compound; symmetry; system; method; remark; isotropic ²⁹Si hyperfine parameter A_iso [MHz]; ²⁹Si anisotropic hyperfine parameter b (with A∥ = a + 2b) [MHz]
4H-SiC; P6_3mc; Ti_{Si}-H_{i}, 4H polytype, charge 0, spin 1/2, on the quasi-cubic site of Si, about Cs symmetry, nucleus: Si with 4 C at 1.83 to 1.90 Å, 3.16 Å from the atom with the most spin, mean of 2 alike; HSE; "this charge is never the stable one; the isotropic part lacks core polarization"; -10.1; -0.81
diamond cubic Si; Fd-3m; Au on Si's site next to In on Si's site, charge 0, spin 1, about C3v symmetry, nucleus: Si with 4 Si at 2.35 to 2.36 Å, 5.93 Å from the atom with the most spin, mean of 6 alike; HSE; "the ground state is unsure; the isotropic part lacks core polarization"; -8.17; -2.09